DFT results

Compound  Symmetry  Case  Theory  Result
wurtzite AlN  #186  calcium-for-aluminum substitution complexed with a vacancy on the nitrogen sublattice, charge +1, spin 1/2, about Cs symmetry, nucleus: Al with 3 N at 1.82 to 1.85 Å, with the most spin, mean of 2 alike  DD-PBE0 on HSE06 geometries  ²⁷Al CQ 21.8 MHz; ∫(ρ↑ − ρ↓) dV over the atom's Voronoi cell 0.243 electrons
sapphire (Al2O3)  -  zinc-for-aluminum substitution complexed with an interstitial hydrogen atom, charge +1, spin 1/2, about C1 symmetry, nucleus: Al with 6 O at 1.82 to 1.98 Å, 1.89 Å from the atom with the most spin  HSE06  ²⁷Al CQ -2.51 MHz; nuclear quadrupole coupling asymmetry η 0.12; ∫(ρ↑ − ρ↓) dV over the atom's Voronoi cell -0.008 electrons; local s-channel spin population (PAW-sphere projection) -0.003 electrons; PAW-sphere p spin population of the atom -0.005 electrons; d contribution to the site's PAW-sphere spin magnetisation -0.002 electrons